* Ba2CaWN4 in Fddd: r²SCAN (remark: without LO-TO splitting) maximum zone-center phonon frequency (no LO-TO splitting) 910 cm^-1
* AgGaSiS4 in I-4, tetragonal: r²SCAN (remark: without LO-TO splitting) maximum zone-center phonon frequency (no LO-TO splitting) 523 cm^-1